Q: What does DFT (PBEsol) give for a neutral Zr vacancy in MgZrCo (Cmcm) (36-atom cell, from the pure elements)?
A: The E_f is 3.87 eV.

Q: What does r2SCAN meta-GGA give for P1 Sc3 (010) (Pnma) (d_slab = 8.3 Å)?
A: The average nearest-neighbour interatomic distance is 2.626 Å, the slab thickness between the outermost nuclei is 7.233 Å and the minimum distance between any two atoms is 2.604 Å.

Q: What does DFT (PBEsol) give for the (010) surface of ZrSSe (Pnma) (3.8 Å film)?
A: The E_surf is 0.58 J/m^2.

Task: estimate the HSE06 hybrid DFT result for C1 Sb1 Ti2 (10-10) (P6_3/mmc) (d_slab = 11.1 Å).
Answer: vacuum work function 3.38 eV

Q: What does vdW-DF3-opt2 give for TiRh2Sn (I4/mmm)?
A: The density of electronic states g(E) within roughly 0.2 eV on either side of the Fermi level is 0.615 states/eV per atom and the mean carrier speed at the Fermi energy is 2.431 10⁵ m/s.

Q: What does DFT (PBEsol) give for Cd substituting for Al in GdAlO3 perovskite (Pnma) (12.5% Cd)?
A: The a is 5.441 Å, the length of lattice vector b is 7.499 Å, the unit cell dimension c is 5.270 Å, the mean dopant–neighbour distance over the 6 closest atoms is 2.141 Å and the change in cell volume per atom is 4.275 %.

Q: What does DFT (PBEsol) give for a neutral lead-on-cadmium antisite defect (Pb_Cd) (site 1 of 4) in Cd2 Pb1 Te3 (P1) (36-atom supercell)?
A: The theoretical largest gap near E_F is 0.592 eV and the theoretical ε(lowest unoccupied) − ε(highest occupied) is 0.592 eV.

Task: estimate the AM05 result for an arsenic-for-sulfur substitution (As_S) in Cs1 Cu3 S2 (P-3m1) (1 of 12 replaced) (remark: doubtful).
Answer: total spin magnetic moment of the cell 0.417 μB and largest atomic spin magnetic moment 0.059 μB